[rev-vdW-DF2] layer of atomic H on the Ni-terminated δ-Ni2Si(100) surface, b < a < c setting, 9.6 H/nm² (remark: this method missed its lab check on pure metals; the clean slab may be magnetic; metastable, as a structure with two adatoms bonded lies lower): mean adsorption energy per H atom relative to gaseous ½ H₂, negative if exothermic = -0.25 eV